DFT results

crystal, system, method, remark, size of the vacuum-level shift from one face to the other [eV]
free-standing (110) slab of cubic (Fm-3m) ZrO₂ with 8 cation layers, H₂O coverage of 2 per 36 Å² on each side, r²SCAN+rVV10, "not checked against measurements; the film left that phase as it relaxed, and what it became depends on the search; sensitive to the arrangement of H", 0.02